r2SCAN gives hydrogen interstitial at the Σ75 asymmetric grain boundary (3 -4 0)/(2 -11 10) in face-centered cubic copper, misorientation angle 52.2° (site ranked 78 of 151 from the most stable by a learned potential, 1.04 solute atoms per nm²) (remark: not checked against measurements) a ΔE_seg (reference: solute at its most stable site in bulk Cu, negative = favourable) of 0.03 eV.